Relaxed structures from a DFT study of Al substituting for Si at the coincidence interface of C54 TiSi2(001) with Ta-terminated WC-type TaN(0001)

They can include metastable forms and reference structures, such as a clean host or a free molecule. Learned potentials proposed many of the starting structures, and made any amorphous part.

A slab (AlN57Si83Ta76Ti42), relaxed in r2SCAN with the first 59 atoms held:
259
Lattice="11.873 4.1324 0 2.3153 12.3972 0 0 0 34.83" pbc="T T F"
N 11.844 4.145 13.745
N 8.96 4.377 13.738
N 6.085 4.59 13.733
N 10.556 6.762 13.746
N 7.686 6.989 13.722
N 4.837 7.207 13.717
N 1.982 7.398 13.747
N 12.201 9.172 13.735
N 6.466 9.595 13.705
N 3.54 9.807 13.711
N 9.671 14.342 13.713
N 4.454 2.196 13.775
N 1.575 2.393 13.783
N 3.201 4.788 13.755
N 9.325 9.377 13.777
N 10.945 11.767 13.788
N 8.063 11.978 13.762
N 5.159 12.203 13.761
N 12.563 14.166 13.763
Ta 7.452 3.585 15.12
Ta 4.952 8.907 15.101
Ta 4.6 3.892 15.247
Ta 1.677 4.059 15.21
Ta 11.893 5.793 15.221
Ta 8.993 6.063 15.205
Ta 6.201 6.26 15.228
Ta 3.402 6.442 15.21
Ta 10.73 8.451 15.205
Ta 7.803 8.623 15.22
Ta 2.095 9.028 15.248
Ta 12.369 10.837 15.216
Ta 6.556 11.261 15.179
Ta 3.634 11.432 15.209
Ta 11.091 13.462 15.218
Ta 8.157 13.649 15.183
Ta 2.965 1.464 15.34
Ta 9.436 11.041 15.331
Ta 12.641 15.888 15.252
Si 10.111 5.504 17.448
Si 2.297 7.098 17.423
Si 11.968 9.564 17.449
Si 7.32 9.838 17.435
Si 5.025 10.939 17.399
Si 9.688 13.972 17.405
Si 5.088 2.686 17.46
Si 5.08 5.472 17.479
Si 7.348 7.04 17.46
Si 12.4 7.008 17.458
Ti 7.539 4.386 17.619
Ti 4.884 8.118 17.614
Si 2.646 9.87 17.597
Si 12.076 15.005 17.581
Ti 2.792 4.176 17.679
Ti 9.619 8.371 17.657
Ti 11.904 12.332 17.666
Ti 2.766 12.532 17.655
Ti 7.364 12.45 17.655
Si 2.771 1.491 17.88
Si 9.625 11.016 17.877
Ta 2.973 1.469 6.51
Ta 7.47 3.642 6.503
Ta 4.588 3.86 6.507
Ta 1.707 4.078 6.51
Ta 11.966 5.819 6.509
Ta 9.086 6.036 6.504
Ta 6.204 6.253 6.501
Ta 3.323 6.47 6.504
Ta 10.701 8.429 6.508
Ta 7.821 8.647 6.503
Ta 4.939 8.864 6.5
Ta 2.058 9.081 6.504
Ta 12.316 10.82 6.508
Ta 9.436 11.039 6.509
Ta 6.555 11.258 6.506
Ta 3.674 11.475 6.506
Ta 11.05 13.43 6.507
Ta 8.169 13.648 6.508
Ta 12.666 15.823 6.506
N 4.471 2.192 7.983
N 1.591 2.411 7.985
N 11.849 4.152 7.981
N 8.969 4.368 7.977
N 6.086 4.585 7.976
N 3.206 4.802 7.981
N 10.585 6.762 7.981
N 7.704 6.979 7.975
N 4.822 7.195 7.974
N 1.941 7.413 7.979
N 12.2 9.153 7.983
N 9.32 9.373 7.981
N 6.439 9.59 7.975
N 3.556 9.807 7.976
N 10.934 11.763 7.983
N 8.055 11.981 7.982
N 5.172 12.2 7.981
N 12.549 14.155 7.979
N 9.668 14.371 7.98
Ta 2.971 1.469 9.411
Ta 7.468 3.642 9.397
Ta 4.586 3.859 9.404
Ta 1.707 4.077 9.408
Ta 11.964 5.819 9.407
Ta 9.084 6.036 9.399
Ta 6.204 6.253 9.395
Ta 3.322 6.469 9.399
Ta 10.7 8.429 9.405
Ta 7.821 8.647 9.398
Ta 4.939 8.864 9.392
Ta 2.058 9.08 9.4
Ta 12.316 10.82 9.406
Ta 9.436 11.039 9.409
Ta 6.554 11.258 9.401
Ta 3.672 11.475 9.401
Ta 11.05 13.429 9.404
Ta 8.168 13.647 9.404
Ta 12.665 15.823 9.402
N 4.823 7.195 10.845
N 6.442 9.592 10.847
N 3.555 9.808 10.849
N 4.466 2.191 10.867
N 1.59 2.409 10.869
N 11.846 4.152 10.86
N 8.968 4.368 10.852
N 6.084 4.584 10.852
N 3.205 4.799 10.859
N 10.582 6.762 10.859
N 7.703 6.98 10.851
N 1.944 7.412 10.858
N 12.2 9.154 10.862
N 9.322 9.376 10.861
N 10.935 11.761 10.864
N 8.057 11.98 10.861
N 5.171 12.204 10.863
N 12.551 14.155 10.859
N 9.668 14.368 10.854
Ta 2.965 1.468 12.334
Ta 7.467 3.639 12.291
Ta 4.583 3.855 12.313
Ta 1.704 4.075 12.317
Ta 11.957 5.819 12.316
Ta 9.082 6.037 12.303
Ta 6.2 6.252 12.294
Ta 3.327 6.464 12.304
Ta 10.699 8.433 12.312
Ta 7.825 8.654 12.299
Ta 4.942 8.866 12.281
Ta 2.059 9.081 12.308
Ta 12.321 10.821 12.314
Ta 9.443 11.039 12.332
Ta 6.557 11.261 12.303
Ta 3.67 11.477 12.304
Ta 11.054 13.424 12.311
Ta 8.168 13.643 12.307
Ta 12.662 15.821 12.311
Ti 3.792 6.252 19.62
Ti 8.614 6.256 19.615
Si 8.686 3.513 19.703
Si 6.183 4.849 19.687
Si 10.972 4.839 19.72
Si 1.405 4.878 19.698
Si 10.999 7.627 19.682
Si 6.229 7.655 19.692
Si 3.727 8.99 19.704
Ti 6.155 10.379 19.698
Si 13.293 11.8 19.724
Ti 8.564 14.523 19.711
Ti 1.462 2.147 19.806
Si 3.917 3.48 19.78
Si 8.489 9.027 19.77
Ti 10.944 10.353 19.801
Si 3.855 11.781 19.791
Si 8.531 11.793 19.828
Si 6.194 13.105 19.833
Si 10.865 13.122 19.804
Ti 13.3 14.518 19.776
Si 3.783 4.882 21.843
Si 8.549 4.879 21.827
Ti 6.198 6.247 21.839
Si 3.843 7.628 21.829
Si 8.611 7.625 21.832
Si 6.131 8.97 21.845
Si 1.454 0.724 21.9
Ti 3.848 2.131 21.914
Si 1.5 3.548 21.907
Si 6.271 3.533 21.863
Ti 10.973 6.248 21.861
Ti 1.428 6.253 21.873
Si 10.894 8.958 21.911
Ti 3.793 10.365 21.877
Ti 8.55 10.371 21.91
Si 6.202 11.739 21.904
Si 10.946 11.775 21.895
Si 13.271 13.121 21.879
Si 8.516 13.155 21.901
Ti 10.916 14.546 21.882
Si 13.323 15.909 21.882
Si 0.317 1.438 24.011
Si 2.606 2.805 24.028
Si 7.371 2.807 24.022
Ti 5.016 4.194 23.988
Ti 9.774 4.195 23.982
Si 2.663 5.57 24.009
Si 7.427 5.567 23.99
Si 4.963 6.926 23.959
Si 9.73 6.934 23.976
Ti 2.622 8.31 23.993
Ti 7.375 8.306 23.974
Ti 12.138 8.314 24.038
Si 5.03 9.699 23.976
Si 9.784 9.7 24.036
Si 2.581 11.079 24.007
Si 7.379 11.074 24.029
Si 12.065 11.055 24.017
Ti 4.997 12.457 24.012
Ti 9.737 12.474 23.994
Si 12.145 13.842 23.974
Si 7.39 13.854 24.005
Si 5.035 2.795 26.126
Si 5.007 5.596 26.108
Si 9.79 5.568 26.107
Si 2.563 6.936 26.141
Si 7.324 6.94 26.118
Ti 4.991 8.309 26.117
Si 2.677 9.714 26.126
Si 7.359 9.706 26.104
Si 4.989 11.037 26.114
Ti 7.344 12.488 26.142
Ti 12.165 12.488 26.116
Si 12.107 15.184 26.101
Si 2.721 1.436 26.155
Ti 2.642 4.185 26.202
Ti 7.403 4.193 26.207
Si 12.138 6.92 26.154
Ti 9.748 8.257 26.176
Si 12.084 9.743 26.17
Ti 2.619 12.453 26.193
Si 9.793 13.802 26.164
Al 9.71 11.072 26.255
Si 8.777 3.406 28.242
Ti 8.554 6.283 28.207
Si 8.519 9.203 28.2
Si 3.955 11.684 28.234
Ti 13.346 14.536 28.242
Ti 1.496 2.083 28.259
Si 4.007 3.425 28.26
Si 1.311 4.911 28.255
Si 10.796 4.943 28.261
Si 6.031 5.023 28.25
Ti 3.755 6.246 28.258
Si 11.085 7.538 28.295
Si 6.241 7.651 28.268
Si 3.76 8.964 28.262
Ti 6.182 10.363 28.287
Si 13.299 11.824 28.296
Si 10.919 12.979 28.308
Si 6.161 13.127 28.301
Ti 8.609 14.555 28.268
Ti 10.977 10.329 28.444
Si 8.442 11.89 28.421

A slab (AlN57Si83Ta76Ti42), relaxed in r2SCAN with the first 59 atoms held:
259
Lattice="11.873 4.1324 0 2.3153 12.3972 0 0 0 34.83" pbc="T T F"
N 11.844 4.145 13.745
N 8.96 4.377 13.738
N 6.085 4.59 13.733
N 10.556 6.762 13.746
N 7.686 6.989 13.722
N 4.837 7.207 13.717
N 1.982 7.398 13.747
N 12.201 9.172 13.735
N 6.466 9.595 13.705
N 3.54 9.807 13.711
N 9.671 14.342 13.713
N 4.454 2.196 13.775
N 1.575 2.393 13.783
N 3.201 4.788 13.755
N 9.325 9.377 13.777
N 10.945 11.767 13.788
N 8.063 11.978 13.762
N 5.159 12.203 13.761
N 12.563 14.166 13.763
Ta 7.452 3.585 15.12
Ta 4.952 8.907 15.101
Ta 4.6 3.892 15.247
Ta 1.677 4.059 15.21
Ta 11.893 5.793 15.221
Ta 8.993 6.063 15.205
Ta 6.201 6.26 15.228
Ta 3.402 6.442 15.21
Ta 10.73 8.451 15.205
Ta 7.803 8.623 15.22
Ta 2.095 9.028 15.248
Ta 12.369 10.837 15.216
Ta 6.556 11.261 15.179
Ta 3.634 11.432 15.209
Ta 11.091 13.462 15.218
Ta 8.157 13.649 15.183
Ta 2.965 1.464 15.34
Ta 9.436 11.041 15.331
Ta 12.641 15.888 15.252
Si 10.111 5.504 17.448
Si 2.297 7.098 17.423
Si 11.968 9.564 17.449
Si 7.32 9.838 17.435
Si 5.025 10.939 17.399
Si 9.688 13.972 17.405
Si 5.088 2.686 17.46
Si 5.08 5.472 17.479
Si 7.348 7.04 17.46
Si 12.4 7.008 17.458
Ti 7.539 4.386 17.619
Ti 4.884 8.118 17.614
Si 2.646 9.87 17.597
Si 12.076 15.005 17.581
Ti 2.792 4.176 17.679
Ti 9.619 8.371 17.657
Ti 11.904 12.332 17.666
Ti 2.766 12.532 17.655
Ti 7.364 12.45 17.655
Si 2.771 1.491 17.88
Si 9.625 11.016 17.877
Ta 2.973 1.469 6.51
Ta 7.47 3.642 6.503
Ta 4.588 3.86 6.507
Ta 1.707 4.078 6.51
Ta 11.966 5.819 6.509
Ta 9.086 6.036 6.504
Ta 6.204 6.253 6.501
Ta 3.323 6.47 6.504
Ta 10.701 8.429 6.508
Ta 7.821 8.647 6.503
Ta 4.939 8.864 6.5
Ta 2.058 9.081 6.504
Ta 12.316 10.82 6.508
Ta 9.436 11.039 6.509
Ta 6.555 11.258 6.506
Ta 3.674 11.475 6.505
Ta 11.05 13.43 6.507
Ta 8.169 13.648 6.508
Ta 12.666 15.823 6.506
N 4.471 2.192 7.983
N 1.591 2.411 7.985
N 11.849 4.152 7.981
N 8.969 4.368 7.977
N 6.086 4.585 7.976
N 3.206 4.802 7.981
N 10.585 6.762 7.981
N 7.704 6.979 7.975
N 4.822 7.195 7.973
N 1.941 7.413 7.979
N 12.2 9.153 7.983
N 9.32 9.373 7.981
N 6.439 9.59 7.975
N 3.556 9.807 7.976
N 10.934 11.763 7.983
N 8.055 11.981 7.982
N 5.172 12.2 7.981
N 12.549 14.155 7.979
N 9.668 14.371 7.98
Ta 2.971 1.469 9.411
Ta 7.468 3.642 9.397
Ta 4.586 3.859 9.404
Ta 1.706 4.077 9.408
Ta 11.964 5.819 9.407
Ta 9.084 6.036 9.399
Ta 6.204 6.253 9.395
Ta 3.322 6.469 9.399
Ta 10.7 8.429 9.405
Ta 7.821 8.647 9.398
Ta 4.939 8.864 9.392
Ta 2.058 9.08 9.4
Ta 12.316 10.82 9.406
Ta 9.436 11.039 9.409
Ta 6.554 11.258 9.401
Ta 3.672 11.475 9.401
Ta 11.05 13.429 9.404
Ta 8.168 13.647 9.404
Ta 12.665 15.823 9.402
N 4.823 7.195 10.845
N 6.442 9.592 10.847
N 3.555 9.808 10.849
N 4.466 2.191 10.867
N 1.59 2.409 10.869
N 11.846 4.152 10.86
N 8.968 4.368 10.852
N 6.084 4.584 10.852
N 3.205 4.799 10.859
N 10.582 6.762 10.859
N 7.703 6.98 10.851
N 1.944 7.412 10.858
N 12.2 9.154 10.862
N 9.322 9.376 10.861
N 10.935 11.761 10.864
N 8.057 11.98 10.861
N 5.171 12.204 10.863
N 12.551 14.155 10.859
N 9.668 14.368 10.854
Ta 2.965 1.468 12.334
Ta 7.467 3.639 12.291
Ta 4.583 3.855 12.313
Ta 1.704 4.075 12.317
Ta 11.957 5.819 12.316
Ta 9.082 6.037 12.303
Ta 6.2 6.252 12.294
Ta 3.327 6.464 12.304
Ta 10.699 8.433 12.312
Ta 7.825 8.654 12.299
Ta 4.942 8.866 12.281
Ta 2.059 9.081 12.308
Ta 12.321 10.821 12.314
Ta 9.443 11.039 12.332
Ta 6.557 11.261 12.303
Ta 3.67 11.477 12.304
Ta 11.054 13.424 12.311
Ta 8.168 13.643 12.307
Ta 12.662 15.821 12.311
Ti 3.793 6.253 19.613
Ti 8.612 6.253 19.616
Si 8.682 3.507 19.708
Si 6.185 4.843 19.681
Si 10.969 4.834 19.721
Si 1.409 4.875 19.694
Si 10.997 7.623 19.675
Si 6.231 7.66 19.687
Si 3.728 8.993 19.705
Ti 6.156 10.38 19.697
Si 13.297 11.808 19.724
Ti 8.563 14.516 19.712
Ti 1.457 2.142 19.803
Si 3.913 3.472 19.775
Si 8.493 9.031 19.769
Ti 10.948 10.36 19.801
Si 3.854 11.779 19.796
Si 8.536 11.798 19.832
Si 6.19 13.102 19.832
Si 10.863 13.126 19.813
Ti 13.299 14.52 19.781
Si 3.789 4.882 21.821
Si 8.555 4.874 21.827
Ti 6.199 6.246 21.823
Si 3.845 7.628 21.822
Si 8.611 7.628 21.826
Si 6.13 8.972 21.846
Si 1.448 0.722 21.904
Ti 3.857 2.12 21.913
Si 1.504 3.539 21.898
Si 6.272 3.525 21.853
Ti 10.979 6.248 21.857
Ti 1.424 6.258 21.859
Si 10.905 8.956 21.889
Ti 3.788 10.364 21.884
Ti 8.544 10.377 21.911
Si 6.201 11.741 21.906
Si 10.946 11.78 21.908
Si 13.265 13.126 21.893
Si 8.511 13.153 21.927
Ti 10.919 14.542 21.902
Si 13.322 15.912 21.898
Ti 5.011 4.204 23.945
Si 4.982 6.923 23.95
Si 0.303 1.434 24.033
Si 2.641 2.799 24.014
Si 7.334 2.808 24.025
Ti 9.762 4.186 24
Si 2.667 5.575 23.962
Si 7.427 5.581 23.97
Si 9.734 6.932 23.958
Ti 2.644 8.324 23.991
Ti 7.388 8.32 23.975
Ti 12.144 8.319 24.017
Si 5.042 9.711 23.975
Si 9.805 9.713 23.988
Si 2.568 11.071 24.026
Si 7.346 11.073 24.039
Si 12.106 11.076 24.026
Ti 4.982 12.448 24.016
Ti 9.746 12.459 24.036
Si 7.38 13.834 24.049
Si 12.151 13.834 24.018
Si 2.609 1.453 26.129
Ti 2.589 4.206 26.114
Si 5.048 5.557 26.103
Si 9.769 5.614 26.104
Si 2.636 6.902 26.107
Si 7.316 6.929 26.115
Ti 5.017 8.316 26.096
Ti 9.765 8.318 26.097
Si 2.689 9.689 26.146
Si 7.449 9.681 26.141
Si 5 11.044 26.13
Si 9.777 11.038 26.141
Si 12.079 15.189 26.139
Al 4.983 2.841 26.228
Ti 7.452 4.215 26.16
Si 12.075 6.942 26.158
Si 12.189 9.714 26.153
Ti 2.592 12.442 26.233
Ti 7.373 12.416 26.23
Ti 12.148 12.461 26.207
Si 9.703 13.874 26.172
Si 6.032 4.704 28.226
Ti 8.467 6.219 28.24
Si 1.66 7.592 28.237
Si 6.038 13.376 28.247
Ti 13.348 14.516 28.23
Ti 1.375 2.119 28.269
Si 8.729 3.445 28.289
Si 1.473 4.875 28.293
Si 10.745 5.006 28.258
Ti 3.892 6.27 28.276
Si 10.851 7.656 28.309
Si 6.206 7.76 28.278
Si 8.613 8.922 28.301
Si 3.878 9.015 28.3
Ti 6.289 10.439 28.25
Ti 11.012 10.364 28.288
Si 8.756 11.628 28.278
Si 4.029 11.702 28.27
Si 10.788 13.197 28.273
Si 3.678 3.608 28.4
Ti 8.537 14.431 28.402

A slab (AlN57Si83Ta76Ti42), relaxed in r2SCAN with the first 59 atoms held:
259
Lattice="11.873 4.1324 0 2.3153 12.3972 0 0 0 34.83" pbc="T T F"
N 11.844 4.145 13.745
N 8.96 4.377 13.738
N 6.085 4.59 13.733
N 10.556 6.762 13.746
N 7.686 6.989 13.722
N 4.837 7.207 13.717
N 1.982 7.398 13.747
N 12.201 9.172 13.735
N 6.466 9.595 13.705
N 3.54 9.807 13.711
N 9.671 14.342 13.713
N 4.454 2.196 13.775
N 1.575 2.393 13.783
N 3.201 4.788 13.755
N 9.325 9.377 13.777
N 10.945 11.767 13.788
N 8.063 11.978 13.762
N 5.159 12.203 13.761
N 12.563 14.166 13.763
Ta 7.452 3.585 15.12
Ta 4.952 8.907 15.101
Ta 4.6 3.892 15.247
Ta 1.677 4.059 15.21
Ta 11.893 5.793 15.221
Ta 8.993 6.063 15.205
Ta 6.201 6.26 15.228
Ta 3.402 6.442 15.21
Ta 10.73 8.451 15.205
Ta 7.803 8.623 15.22
Ta 2.095 9.028 15.248
Ta 12.369 10.837 15.216
Ta 6.556 11.261 15.179
Ta 3.634 11.432 15.209
Ta 11.091 13.462 15.218
Ta 8.157 13.649 15.183
Ta 2.965 1.464 15.34
Ta 9.436 11.041 15.331
Ta 12.641 15.888 15.252
Si 10.111 5.504 17.448
Si 2.297 7.098 17.423
Si 11.968 9.564 17.449
Si 7.32 9.838 17.435
Si 5.025 10.939 17.399
Si 9.688 13.972 17.405
Si 5.088 2.686 17.46
Si 5.08 5.472 17.479
Si 7.348 7.04 17.46
Si 12.4 7.008 17.458
Ti 7.539 4.386 17.619
Ti 4.884 8.118 17.614
Si 2.646 9.87 17.597
Si 12.076 15.005 17.581
Ti 2.792 4.176 17.679
Ti 9.619 8.371 17.657
Ti 11.904 12.332 17.666
Ti 2.766 12.532 17.655
Ti 7.364 12.45 17.655
Si 2.771 1.491 17.88
Si 9.625 11.016 17.877
Ta 2.973 1.469 6.51
Ta 7.47 3.642 6.503
Ta 4.588 3.86 6.507
Ta 1.707 4.078 6.51
Ta 11.966 5.819 6.509
Ta 9.086 6.036 6.504
Ta 6.204 6.253 6.501
Ta 3.323 6.47 6.504
Ta 10.701 8.429 6.508
Ta 7.821 8.647 6.503
Ta 4.939 8.864 6.5
Ta 2.058 9.081 6.504
Ta 12.316 10.82 6.508
Ta 9.436 11.039 6.509
Ta 6.555 11.258 6.506
Ta 3.674 11.475 6.505
Ta 11.05 13.43 6.507
Ta 8.169 13.648 6.508
Ta 12.666 15.823 6.506
N 4.471 2.192 7.983
N 1.591 2.411 7.985
N 11.849 4.152 7.981
N 8.969 4.368 7.977
N 6.086 4.585 7.976
N 3.206 4.802 7.981
N 10.585 6.762 7.981
N 7.704 6.979 7.975
N 4.822 7.195 7.973
N 1.941 7.413 7.979
N 12.2 9.153 7.983
N 9.32 9.373 7.981
N 6.439 9.59 7.975
N 3.556 9.807 7.976
N 10.934 11.763 7.983
N 8.055 11.981 7.982
N 5.172 12.2 7.981
N 12.549 14.155 7.979
N 9.668 14.371 7.98
Ta 2.971 1.469 9.411
Ta 7.468 3.642 9.397
Ta 4.586 3.859 9.404
Ta 1.706 4.077 9.408
Ta 11.964 5.819 9.407
Ta 9.084 6.036 9.399
Ta 6.204 6.253 9.395
Ta 3.322 6.469 9.399
Ta 10.7 8.429 9.405
Ta 7.821 8.647 9.398
Ta 4.939 8.864 9.392
Ta 2.058 9.08 9.4
Ta 12.316 10.82 9.406
Ta 9.436 11.039 9.409
Ta 6.554 11.258 9.401
Ta 3.672 11.475 9.401
Ta 11.05 13.429 9.404
Ta 8.168 13.647 9.404
Ta 12.665 15.823 9.402
N 4.823 7.195 10.845
N 6.442 9.592 10.847
N 3.555 9.808 10.849
N 4.466 2.191 10.867
N 1.59 2.409 10.869
N 11.846 4.152 10.86
N 8.968 4.368 10.852
N 6.084 4.584 10.852
N 3.205 4.799 10.859
N 10.582 6.762 10.859
N 7.703 6.98 10.851
N 1.944 7.412 10.858
N 12.2 9.154 10.862
N 9.322 9.376 10.861
N 10.935 11.761 10.864
N 8.057 11.98 10.861
N 5.171 12.204 10.863
N 12.551 14.155 10.859
N 9.668 14.368 10.854
Ta 2.965 1.468 12.334
Ta 7.467 3.639 12.291
Ta 4.583 3.855 12.313
Ta 1.704 4.075 12.317
Ta 11.957 5.819 12.316
Ta 9.082 6.037 12.303
Ta 6.2 6.252 12.294
Ta 3.327 6.464 12.304
Ta 10.699 8.433 12.312
Ta 7.825 8.654 12.299
Ta 4.942 8.866 12.281
Ta 2.059 9.081 12.308
Ta 12.321 10.821 12.314
Ta 9.443 11.039 12.332
Ta 6.557 11.261 12.303
Ta 3.67 11.477 12.304
Ta 11.054 13.424 12.311
Ta 8.168 13.643 12.307
Ta 12.662 15.821 12.311
Ti 3.794 6.253 19.616
Ti 8.613 6.253 19.614
Si 8.683 3.508 19.708
Si 6.183 4.845 19.682
Si 10.969 4.833 19.72
Si 1.408 4.878 19.691
Si 10.996 7.627 19.678
Si 6.229 7.66 19.689
Si 3.728 8.995 19.705
Ti 6.155 10.383 19.699
Si 13.296 11.806 19.723
Ti 8.562 14.519 19.711
Ti 1.456 2.141 19.803
Si 3.912 3.474 19.775
Si 8.492 9.032 19.769
Ti 10.947 10.358 19.8
Si 3.853 11.776 19.798
Si 8.534 11.797 19.83
Si 6.188 13.101 19.834
Si 10.862 13.124 19.809
Ti 13.298 14.517 19.78
Si 3.791 4.88 21.825
Si 8.553 4.875 21.828
Ti 6.204 6.247 21.826
Si 3.843 7.628 21.821
Si 8.612 7.626 21.823
Si 6.13 8.976 21.846
Si 1.453 0.72 21.904
Ti 3.856 2.126 21.911
Si 1.496 3.546 21.891
Si 6.273 3.529 21.857
Ti 10.976 6.246 21.855
Ti 1.422 6.256 21.86
Si 10.896 8.962 21.895
Ti 3.796 10.362 21.891
Ti 8.543 10.381 21.913
Si 6.205 11.743 21.921
Si 10.948 11.778 21.905
Si 13.269 13.121 21.891
Si 8.514 13.155 21.914
Ti 10.924 14.541 21.895
Si 13.326 15.907 21.894
Si 4.976 6.927 23.944
Ti 7.385 8.298 23.95
Si 0.296 1.428 24.023
Si 2.595 2.788 23.989
Si 7.357 2.806 24.002
Ti 5.007 4.183 23.974
Ti 9.764 4.179 23.994
Si 2.661 5.566 23.958
Si 7.42 5.574 23.982
Si 9.727 6.92 23.962
Ti 2.644 8.318 23.992
Ti 12.128 8.314 24.016
Si 5.066 9.711 24.004
Si 9.757 9.699 24.016
Si 2.571 11.065 24.02
Si 12.096 11.067 24.027
Ti 4.973 12.448 24.032
Ti 9.737 12.459 24.021
Si 7.377 13.836 24.036
Si 12.151 13.824 24.014
Si 7.343 11.072 24.055
Si 2.628 1.462 26.142
Si 4.955 2.834 26.139
Ti 2.622 4.183 26.1
Si 5.045 5.595 26.091
Si 9.755 5.594 26.107
Si 2.61 6.891 26.097
Si 7.325 6.965 26.124
Ti 4.955 8.288 26.105
Ti 9.795 8.287 26.118
Si 2.671 9.697 26.141
Si 9.789 11.045 26.126
Si 9.743 13.85 26.143
Si 12.076 15.188 26.129
Ti 7.388 4.186 26.173
Si 12.08 6.926 26.151
Al 7.417 9.673 26.235
Si 12.185 9.698 26.154
Si 5.034 11.027 26.162
Ti 2.58 12.442 26.211
Ti 7.359 12.5 26.229
Ti 12.123 12.457 26.213
Si 6.03 4.835 28.224
Si 10.747 4.958 28.247
Si 1.64 7.577 28.231
Si 8.662 11.495 28.243
Ti 8.453 14.496 28.23
Ti 13.323 14.511 28.233
Ti 1.383 2.134 28.28
Si 8.709 3.382 28.273
Si 3.776 3.555 28.3
Si 1.506 4.855 28.289
Ti 8.478 6.218 28.254
Ti 3.868 6.273 28.252
Si 10.924 7.635 28.297
Si 6.245 7.821 28.264
Si 3.813 8.999 28.29
Ti 11.013 10.379 28.28
Si 3.94 11.699 28.257
Si 10.69 13.153 28.291
Si 5.972 13.277 28.279
Si 8.705 8.864 28.41
Ti 6.178 10.47 28.416
